Simulation summary

[PBEsol on HSE06 geometries] wurtzite GaN (P63mc), Mg on Ga's site next to interstitial F, charge -1, spin 1/2, about Cs symmetry: N↑ − N↓ summed over all F atoms = 0.09 electrons, N↑ − N↓ summed over all Ga atoms = 0.01 electrons, N↑ − N↓ summed over all Mg atoms = 0.00 electrons, N↑ − N↓ summed over all N atoms = 0.90 electrons
[r²SCAN on HSE06 geometries] wurtzite AlN (P63mc, hexagonal), nearest-neighbor Be_Al–Zn_Al pair, Q = +1, S = 3/2, point group ~Cs (remark: a lower, rearranged state exists; a state with opposed spins is lower; the ground state is unsure): N↑ − N↓ summed over all Al atoms = 0.02 electrons, N↑ − N↓ summed over all Be atoms = 0.01 electrons, N↑ − N↓ summed over all N atoms = 2.86 electrons, N↑ − N↓ summed over all Zn atoms = 0.12 electrons
[PBEsol] α-cristobalite SiO2(101) with 4.9 single silanols per nm², band of the rock of CH3 bonded to C (mixed with the Si-O stretch of O bonded to Al and Si; the 2nd highest in wavenumber of 5 such; 3 modes per cell) at the reacting site after the step O-SiMe3* + [AlMe2(OiPr)]2 → O-Al2Me3(OiPr)2* + SiMe4 (earlier: SiMe3(NMe2) binds at O-H and loses NMe2 as HNMe2), 1.6 nm² cell (remark: such values missed their lab check in r2SCAN+rVV10; the product may have lower forms): intensity-weighted mean harmonic frequency = 1097 cm-1
[G0W0@ωB97X-D3(BJ)//ωB97X-D3(BJ)] gaseous Ir(CO)(N2), name: carbonyl(dinitrogen)iridium (remark: not checked against measurements): ionization energy of occupied level 7, counted from the highest, degenerate levels grouped = 15.4 eV, ionization energy of occupied level 8, counted from the highest, degenerate levels grouped = 15.7 eV, ionization energy of occupied level 9, counted from the highest, degenerate levels grouped = 17.0 eV, ionization energy of occupied level 10, counted from the highest, degenerate levels grouped = 17.4 eV, ionization energy of occupied level 11, counted from the highest, degenerate levels grouped = 18.9 eV, ionization energy of occupied level 12, counted from the highest, degenerate levels grouped = 21.1 eV
[r²SCAN on HSE06 geometries] diamond cubic Si, nearest-neighbor Ga_Si–Mn_i pair, charge +1, spin 5/2, about C3v symmetry, nucleus: Si with 4 Si at 2.35 to 2.36 Å, 4.62 Å from the atom with the most spin, mean of 3 alike: site spin magnetisation (Voronoi-cell integration) = 0.008 electrons
[optB88-vdW on rev-vdW-DF2 geometries] clean aluminum (111) surface, ordered monolayer of the thiol C6HF5S (R-SH → RS* + ½ H2, R = pentafluorophenyl), coverage 3.63 molecules nm⁻², 2 per surface cell (remark: not checked against measurements; a thicker slab binds a little more weakly): average reaction energy per adsorbate (uncoated surface and gas as reference, negative = favourable) = -1.66 eV
[optB86b-vdW on r²SCAN geometries] AlOs (Pm-3m, cubic), Ni_Os (remark: not checked against measurements): solution energy of Ni relative to bulk Ni and bulk Os = -0.56 eV
[r²SCAN+rVV10] a shorted capacitor of polar (Pca21) ZrO2 (111) between Ru(0001) electrodes, 6 cation planes thick, hcp Ru strained to fit the film, abrupt single-domain model, polarization counted from cubic fluorite, with 1 O added for each outermost cation at its top interface, polarized away from the top interface, planes counted from the interface that the polarization points away from (remark: not checked against measurements): average cation Bader charge in cation layer 1 = 2.67 e, average cation Bader charge in cation layer 2 = 2.68 e, average cation Bader charge in cation layer 3 = 2.68 e, average cation Bader charge in cation layer 4 = 2.68 e, average cation Bader charge in cation layer 5 = 2.68 e, average cation Bader charge in cation layer 6 = 2.54 e